DFT results

H interstitial at the asymmetric 70° (10 -6 -4 1)/(8 -6 -2 -9) grain boundary in hcp Ru (site no. 3 of 112 in order of increasing energy from a machine-learning potential, 0.99 solutes per nm²) was studied in PBEsol + Landauer transport (remark: the same calculation in r2SCAN missed its lab check on pure metals' clean boundaries), where its ΔRA relative to the clean boundary equals -0.012 fΩ m², its ASR (area-specific resistance) equals 0.751 fΩ m², its mean electron reflectance with the (10 -6 -4 1) grain as the incident side equals 51.1 %, its mean electron reflectance with the (8 -6 -2 -9) grain as the incident side equals 57.1 % and its G/A (Landauer) equals 0.7208 ×10¹⁵ S/m².
Within optB88-vdW//rev-vdW-DF2, CO/W(110) (cell cross-section 1.14 nm^2) (remark: at best metastable in rev-vdW-DF2; a forced packing, past saturation) is found to have a mean energy of adsorption per adsorbed species at 18.4 nm⁻² (more negative = stronger binding, zero = unbound) of -0.80 eV.
A surface Ru atom (bonded to 6 Al and 4 Ru, and to C and Al of the adsorbate; 0.2 Å above the adsorbate-free surface's top heavy atom) beside reacted AlHMe2 (split into C2H6Al (on Ru) and H (on Ru)) on clean (110)-oriented RuAl surface (at a coverage of 1.00/nm²) was studied in r2SCAN ΔSCF on r2SCAN+rVV10 geometries (remark: its lab check passed, but had no case like this; its calibration, in a metal, may not carry over; other products may be lower), where its binding energy Eb of the ruthenium 3d5/2 level with respect to the Fermi energy after calibration to one experimental line equals 278.95 eV.
Within r2SCAN molecular dynamics, the recoil ejection of O from the surface of SiO2(101) (α-cristobalite) with a surface F density of 4.9 nm⁻² (kick 50° from the outward normal at a random open azimuth to the O atom, which has 2 O-Si bonds to the surface and lies 1.42 Å below the highest atom, 1.63 nm² cell at 0 K, one trajectory after a recoil of 14.05 eV) is found to have a perpendicular kinetic energy E⊥ of O at 6.75 fs of 4.64 eV, a perpendicular kinetic energy E⊥ of O at 14.6 fs of 2.15 eV, a perpendicular kinetic energy E⊥ of O at 27.37 fs of 0.81 eV, a perpendicular kinetic energy E⊥ of O at 48.18 fs of 0.27 eV, a perpendicular kinetic energy E⊥ of O at 79.83 fs of 0.19 eV and a perpendicular kinetic energy E⊥ of O at 109.83 fs of 0.28 eV.
Within transition-state theory on rev-vdW-DF2//r2SCAN+rVV10, the reaction [C5H9O2]* + Hf(NMe2)4 → NMe2* + [C5H9O2]Hf(NMe2)3* (Hf(NMe2)4 = tetrakis(dimethylamido)hafnium) at a full inhibitor layer of pivalic acid (bound by tBuCOOH + OH* → C5H9O2* + H2O; 3.3 per nm²), less one molecule per cell, on OH-terminated amorphous HfO2 (6.7 OH nm⁻²) (in-plane cell area 1.19 nm², pressure of the gas 10 Pa) (remark: not checked against measurements; from a constrained structure, not a true saddle; one patch of a glass that a learned potential made; with estimated vibrations) is found to have a log10 k_fwd (k_fwd in s⁻¹, adsorbed reactant) at 250 °C of -0.7.
Within DFT-HSE06, B on Si's site next to a vacancy of Ge in zinc-blende SiGe (space group F-43m) (an ordered alloy, net spin 0 μB at charge -1 and 1 μB at charge -2) (remark: the same atoms are lower as another defect; the spin is unsure; the pair isn't bound at some charges) is found to have a (-/2-) charge transition level above the VBM of 0.99 eV and a (-/2-) charge transition level below the CBM of 0.10 eV.
Within ωB97M-V//ωB97X-D3(BJ), gaseous NCl (name: nitrogen monochloride) is found to have an energy change on structural relaxation of the cation after vertical ionization of -0.31 eV.
Within optB88-vdW//r2SCAN+rVV10, 1-hexene adsorbed on amorphous Si3N4, surface groups: 4.3 NH2/nm² + 4.3 NH/nm² (simulation cell cross-section 1.16 nm²) (remark: not checked against measurements; one patch of a glass that a learned potential made; the slab has a lower form) is found to have a molecular adsorption energy (negative if bound) of -0.80 eV.
A surface Al atom (bonded to 3 O, and to I of the adsorbate; 0.4 Å above the adsorbate-free surface's top heavy atom; one of 3 alike) beside intact adsorbed HfI4 on clean α-Al2O3(0001) surface (at a coverage of 0.73/nm²) was studied in HSE06 ΔSCF on r2SCAN+rVV10 geometries (remark: its lab check passed, but had no case like this; at best metastable, as a reacted form is lower), where its XPS chemical shift of Al 2p3/2 from the substrate component equals 0.24 eV.
An O atom (neighbours Ga at 1.85 Å (which has 4 O), Ga at 1.97 Å (5 O), Ga at 1.99 Å (5 O); 1.47 Å from the defect) at an O vacancy (charge +1; the missing O was bonded to 3 Ga; nearest metals Ga at 1.7 Å, Ga at 2.1 Å, Ga at 2.4 Å, Ga at 3.2 Å and Ga at 3.4 Å) in amorphous Ga2O3 was studied in LAK on r2SCAN geometries (remark: a learned potential made the glass; this form is never the stable one in HSE06), where its s-channel spin population in the atom's projector augmented-wave sphere equals 0.012 electrons and its l = 1 projected spin population in the atom's PAW augmentation sphere equals 0.070 electrons.
Within RPBE//rev-vdW-DF2, the reaction CH2NC(CH3)NC* + O* → CHNC(CH3)NC* + OH* on Ir(111) is found to have an activation barrier from reactants adsorbed at infinite separation of 1.05 eV.
the gas-phase dissociative electron attachment e⁻ + WF5(OEt) → WF5 + OEt⁻ was studied in r2SCAN-D4//ωB97X-D3(BJ) (remark: not checked against measurements), where its thermodynamic threshold energy at 0 K equals 2.59 eV.
(Al + F)-doped rutile TiO2 (8-f.u. cell, 1 Ti replaced with Al, 1 O replaced with F) (minimum-energy arrangement among those tried, (110) film, biaxial in-plane strain = +2%, P1, ideal rutile coordinate system with a ≤ b) was studied in r2SCAN+rVV10 (remark: not checked against measurements), where its unit cell parameter a equals 4.590 Å, its lattice parameter b equals 4.594 Å, its unit-cell dimension c equals 3.002 Å, its volume per formula unit equals 31.65 Å^3 and its largest departure of a unit-cell angle from 90° equals 0.9 °.
a slab model of the orthorhombic Pca21 ZrO2 (011) surface (free-standing, 8 cation layers) (P ∥ c, 3 × (O → NH) per face, 38 Å² cell) was studied in r2SCAN+rVV10 (remark: not checked against measurements; it may have no barrier to the lower form; only metastable), where its (d_7,8 − d_bulk)/d_bulk for cation planes numbered from the +P face equals -11.7 %.
Within DFT-PBEsol, the band of the antisymmetric deformation of GeH3 bonded to Si (2 modes per cell) at the reacting site after the step GeH4(g) → GeH3* + H* (at the two atoms of one dimer (bare Si and bare Si)) on clean Si0.75Ge0.25(001)-2×1 (supercell cross-section 2.4 nm²) (remark: not checked against measurements; the product may have lower forms; rough, from few k-points) is found to have an infrared intensity per cell, sum of the two in-plane polarizations of 100 km/mol.
the aqueous reaction H3PO4 + Si(OH)2(OSiH3)2 → Si(OH)2(OSiH3)(OP(O)(OH)2) + SiH3(OH) (undissociated molecules at 1 mol/L in pure water, no explicit solvent) was studied in DLPNO-CCSD(T)/CBS//B3LYP-D4 plus ωB97M-V/SMD solvation (remark: checked against only a few measurements), where its ΔG at 25 °C equals 15.6 kJ mol⁻¹.
Within DFT-HSE06, a vacancy of Si in diamond cubic Si (space group Fd-3m) (in its lowest form at each charge) (remark: it may have changed its form; a charge isn't stable at this strain) is found to have a defect level (+2/+1) above Ev with +2% biaxial strain in the (001) plane, in the energetically preferred orientation of -0.074 eV.
substitutional Ge at the Nb site 3.3 Å below the Si-terminated NbSi2(10-12) surface was studied in r2SCAN+rVV10 on rescaled rev-vdW-DF2 geometries (remark: the same calculation in rev-vdW-DF2 missed its lab check on pure metals; metastable, as a structure with a displaced host atom lies lower), where its substitutional energy of Ge at the Nb site (μ_Ge and μ_Nb from the pure solids) equals 4.34 eV and its solute segregation energy (zero at the corresponding site 4.1 Å deep, negative where this site is more stable) equals -0.44 eV.
Within PBEsol on HSE06 geometries, C_N in AlN (charge 0, spin 1/2, about Cs symmetry, nucleus: N with 4 Al at 1.89 to 1.92 Å, 3.08 Å from the atom with the most spin) is found to have a ¹⁴N isotropic hyperfine coupling constant of 5.53 MHz, a ¹⁴N dipolar HFCC A_dip (A∥ = A_iso + 2A_dip) of 3.62 MHz, a ¹⁴N quadrupole coupling constant e²qQ/h of 0.50 MHz and a net unpaired spin inside the atomic Voronoi polyhedron of 0.070 electrons.
Within PBEsol (partly with r2SCAN force constants) + T-matrix and Boltzmann transport, Se_O in GaInZnO4 (space group No. 160) (1×10^20 uncharged defects per cm³ at oxygen positions with 1 Ga and 3 Zn in the first shell, ordered lattice) (remark: the same calculation in r2SCAN missed its lab check; the real, disordered material conducts heat much less well) is found to have an average inverse phonon lifetime due to defects at 0.5 THz of 0.016 ns⁻¹, an average inverse phonon lifetime due to defects at 1 THz of 0.41 ns⁻¹, an average inverse phonon lifetime due to defects at 1.5 THz of 5.1 ns⁻¹, an average inverse phonon lifetime due to defects at 2 THz of 120 ns⁻¹, an average inverse phonon lifetime due to defects at 3 THz of 65 ns⁻¹ and an average inverse phonon lifetime due to defects at 4 THz of 64 ns⁻¹.
Within PBE0-D3(BJ)//ωB97X-D3(BJ), the gas-phase dissociative ionization e⁻ + HfCp(NMe2)2 → HfCp(NMe2) + NMe2⁺ + 2 e⁻ (remark: not checked against measurements; a ground state's spin is unsure; the ion is taken intact, though it has a lower isomer) is found to have a thermodynamic threshold energy at 0 K of 12.58 eV.
the gas-phase reaction SnMe2(OH)2 → SnMe(OH)2 + Me was studied in PBE0-D3(BJ), where its bond dissociation enthalpy (BDE) at 298 K equals 275.1 kJ mol⁻¹ and its reaction entropy ΔSr (298 K, 1 bar) equals 160 J/(mol K).
Sb/Cu(100) (single adatom) was studied in DFT-PBEsol (remark: not checked against measurements), where its adatom binding energy relative to the free atom (negative = bound) equals -4.024 eV.
a single S adatom on graphene was studied in rev-vdW-DF2 (remark: the same calculation in r2SCAN+rVV10 missed its lab check on barriers), where its hopping diffusion barrier E_hop along the lowest-barrier direction equals 0.270 eV.
Within ωB97M-V/SMD//B3LYP-D4 with no outer waters, C3H4O3²⁻ in water (singlet; ligand, in any protonation state: L-lactate) is found to have a HOMO energy of -7.913 eV, a LUMO energy (may be a diffuse state) of 1.286 eV, a solvation free energy (continuum model) of -985.1 kJ mol⁻¹ and a molecular dipole moment referenced to the center of mass of 6.40 D.
The reaction Mo(NtBu)2(NMe2)2 → Mo(NtBu)2(NMe2)* + NMe2* (Mo(NtBu)2(NMe2)2 = bis(tert-butylimido)bis(dimethylamido)molybdenum) at a full inhibitor layer of ethanol (bound by EtOH → C2H5O* + ½ H2; 5.9 per nm²), less one molecule per cell, on bare (110) face of molybdenum (simulation cell cross-section 1.54 nm²) was studied in optB88-vdW//r2SCAN+rVV10 (remark: not checked against measurements; a product has no bond to the surface, and might desorb; the inhibitors move aside, over an unknown barrier; the reference layer relaxed to a lower form), where its ΔE_rxn (separated reactants → adsorbed products) equals -0.06 eV.
Within scalar-relativistic Hartree-Fock, an isolated system of one neutral oxygen atom and one neutral silicon atom (lowest-lying state found, classical elastic scattering, repulsive part of the interaction, vs. relative kinetic energy) (remark: not checked against measurements) is found to have an elastic momentum-transfer cross section Qm at 100 eV of 2.06 Å², an elastic momentum-transfer cross section Qm at 300 eV of 1.07 Å², an elastic momentum-transfer cross section Qm at 1000 eV of 0.444 Å² and an elastic momentum-transfer cross section Qm at 3000 eV of 0.175 Å².
Within LAK ΔSCF on r2SCAN geometries, a metal with a share of the trapped electrons at an O vacancy holding one H (charge -1; with two electrons trapped on metals) in amorphous In-Ga-Zn-O (In:Ga:Zn = 1:1:2) (remark: not checked against measurements; a learned potential made the glass; without the cell's charged background, about 0.2 eV higher per unit of positive charge; most sites may ionize in a larger cell; some sites include a lasting rearrangement of the glass; most sites are probably less stable than at charge +1) is found to have an average Zn 2p binding energy shift for 6 sites occupied by Zn, with respect to the Zn average in the defect-free film of -0.14 eV, a lowest shift in Zn 2p core-electron binding energy (ΔCEBE) among 6 zinc sites, measured from the zinc mean in the defect-free film of -0.44 eV and a Zn 2p core-level binding energy shift relative to the Zn average in the defect-free film (maximum over 6 sites where the atom is Zn) of 0.06 eV.
Ba,Ta-codoped polar orthorhombic ZrO2 (Pca2₁) with 3.12% Ba and 6.25% Ta on the cation sites (stress-free, one Zr29Ta2BaO64 SQS, monodomain, 1 = long axis, 3 = polarization direction with fluorite as the nonpolar reference) was studied in DFT-PBEsol (remark: not checked against measurements), where its stiffness matrix element C44 equals 78 GPa, its stiffness matrix element C55 equals 79 GPa and its stiffness matrix element C66 equals 113 GPa.
Within DFT-r2SCAN, an O atom (bonded to 3 In; 2.59 Å from the defect) at interstitial H (charge -1; as H on metal; nearest metals In at 1.8 Å, In at 2.0 Å, In at 2.8 Å, In at 3.2 Å and In at 3.3 Å) in amorphous In2O3 (remark: not checked against measurements; a learned potential made the glass; usually not the lowest form at this charge; without the cell's charged background, about 0.2 eV higher per unit of positive charge; with the core hole its sign may differ) is found to have an initial-state chemical shift of the O 1s binding energy from its mean in the defect-free film of -0.53 eV and a change in the atom's initial-state O 1s binding energy on introducing the defect of -0.48 eV.
the gas-phase dissociative electron attachment e⁻ + ZnMe(StBu) → ZnMe + StBu⁻ was studied in ωB97M-V//ωB97X-D3(BJ) (remark: not checked against measurements), where its thermodynamic threshold energy at 0 K equals 1.46 eV.
the splitting of the silicon model compound Si(SiH3)2(OH)-SiH3 at the Si-Si bond by the F⁻ anion in water (6 additional explicit water molecules, 1 M etchant, associative mechanism) was studied in LC-ωPBE-D3(BJ)/SMD//B3LYP-D4 (remark: this method missed its lab check; no saddle was found, so a constrained structure stands in for it), where its Gibbs energy change from the separated reactants to transition state 2 (Si–Si bond scission) at 25 °C equals 82.7 kJ mol⁻¹.